DFT results

chalcopyrite GeP2Zn (I-42d)
functional: B3LYP
elastic stiffness c33: 123 GPa
elastic stiffness c44: 66.6 GPa
elastic stiffness c66: 64.7 GPa

ClOTi (Pmmn)
functional: DFT-r2SCAN
elastic stiffness c33: 17.5 GPa
elastic stiffness c44: 6.3 GPa
elastic stiffness c66: 48.4 GPa

hauerite (MnS2) (Pa-3)
functional: BLYP
elastic stiffness c33: 86.2 GPa
elastic stiffness c44: 33.8 GPa
elastic stiffness c66: 33.8 GPa

tephroite (Mn2O4Si)
functional: optB88-vdW
elastic stiffness c33: 237 GPa
elastic stiffness c44: 40.8 GPa
elastic stiffness c66: 30.0 GPa